Computed values

According to r²SCAN, amorphous 74.6HfO<sub>2</sub>–13.5SiO<sub>2</sub>–8.3TiO<sub>2</sub>–3.6Al<sub>2</sub>O<sub>3</sub> (mol%) (remark: a learned potential made the glass) has a static dielectric constant of 16.3.